First-principles data

[HSE06 hybrid DFT] Cd8S3Se5 (P3m1), As substituting for Se (site 2 of 5), 1 in 15: calculated gap between filled and empty levels = 0.000 eV
[DFT (PBEsol)] AgF (No. 194): calculated gap between filled and empty levels = 0.000 eV
[SOGGA11] In4AlAsSb4 (No. 44), Sn_Sb center (site 2 of 4), 1-in-12 replacement: calculated gap between filled and empty levels = 0.000 eV
[HSE06 hybrid DFT] In4Ga3As6Sb (Cm), Se substituting for As (site 2 of 6), 1 in 18: calculated gap between filled and empty levels = 0.000 eV
[DFT (PBEsol)] hexagonal WSi2, bromine dopant on a tungsten site, 1 in 9: calculated gap between filled and empty levels = 0.000 eV
[SCAN] HgZnTe2 (No. 186), Al_Zn center, 1-in-8 replacement: calculated gap between filled and empty levels = 0.000 eV
[HSE06 hybrid DFT] rock-salt MgSe (Fm-3m), P substituting for Mg, 1 in 16: calculated gap between filled and empty levels = 1.282 eV, net spin moment of the cell = 1 μB, largest spin moment on one atom = 0.354 μB
[r2SCAN meta-GGA] K6CuSi2O8 (No. 2), S_O center (site 3 of 4), 12.5% S-doped: calculated gap between filled and empty levels = 1.110 eV
[HSE06 hybrid DFT] YAgW2O8 (C2/m), neutral O vacancy (site 3 of 5), 24-atom cell: calculated gap between filled and empty levels = 2.168 eV
[DD-r²SCANH] ZnMoO4 (No. 13), Zr_Mo center, 1-in-4 replacement: calculated gap between filled and empty levels = 0.000 eV
[HSE12s] juangodoyite Na2CuC2O6: calculated gap between filled and empty levels = 5.132 eV, largest spin moment on one atom = 0.811 μB
[mBEEF] cubic antiperovskite Ca3GeO (No. 221), Ta_Ca center, 1-in-24 replacement: calculated gap between filled and empty levels = 0.000 eV